{"formula": "the aqueous conversion of [Ru(C3H2O4)2(OH)(H2O)]²⁻ (octahedral, doublet, ligand bound by 4 carboxyl O) to [Ru(C3H2O4)2(OH)(H2O)2]²⁻ (octahedral, doublet, ligand bound by 3 carboxyl O)", "case": "balanced by liquid water; ligand, in any protonation state: malonate", "xc": "PBE0-D3(BJ)/SMD//B3LYP-D4 with no outer waters", "remark": "not checked against measurements", "standard-state Gibbs free energy change (25 °C) [kJ mol⁻¹]": 23.9}
{"formula": "aqueous conversion of [Zn(C3H4N2)2(OH)(H2O)]⁺ (distorted tetrahedral, singlet, ligand bound by 2 ring N, protonated at ring N ×2) to [Zn(C3H4N2)2(OH)(H2O)2]⁺ (trigonal bipyramidal, singlet, ligand bound by 2 ring N, protonated at ring N ×2)", "case": "balanced by liquid water; ligand, in any protonation state: imidazole", "xc": "r²SCAN-D4/SMD//B3LYP-D4 with no outer waters", "remark": "not checked against measurements", "standard-state Gibbs free energy change (25 °C) [kJ mol⁻¹]": 10.6}
{"formula": "aqueous conversion of [Co(CH2N5)2(OH)(H2O)]⁻ (tetrahedral, quartet, ligand bound by 2 ring N) to [Co(CH2N5)2(OH)(H2O)3]⁻ (octahedral, quartet, ligand bound by 2 ring N)", "case": "balanced by liquid water; ligand, in any protonation state: 5-aminotetrazolate", "xc": "ωB97M-V/SMD//B3LYP-D4 with 12 explicit outer waters and a learned potential's vibrations", "remark": "not checked against measurements; unsure by about 10 kJ/mol", "standard-state Gibbs free energy change (25 °C) [kJ mol⁻¹]": 2.0}
{"formula": "aqueous conversion of [Fe(C2H8N2)2(H2O)2]²⁺ (octahedral, quintet, ligand bound by 4 amine N) to [Fe(C2H8N2)2(H2O)2]²⁺ (octahedral, singlet, ligand bound by 4 amine N)", "case": "ligand, in any protonation state: ethylenediamine", "xc": "r²SCAN-D4/SMD//B3LYP-D4 with no outer waters", "remark": "not checked against measurements", "standard-state Gibbs free energy change (25 °C) [kJ mol⁻¹]": 46.5}